{"compound": "trigonal ScTa4C3F", "space_group": "No. 164", "method": "r2SCAN", "net magnetic moment [μB per atom]": 0.00}
{"compound": "LiAuF6", "space_group": "R-3", "method": "HSE06", "computed least direct gap [eV]": 4.29}
{"compound": "Sr2GdSbO6", "space_group": "P21/c", "method": "r2SCAN", "volume [Å³ per atom]": 14.3}
{"compound": "orthorhombic Ba5PdInPb", "space_group": "No. 69", "method": "r2SCAN", "density [g/cm³]": 5.57, "energy above competing phases [meV/atom]": 32, "cohesive energy [eV/atom]": 3.00, "states at Fermi level [per eV per atom]": 0.68}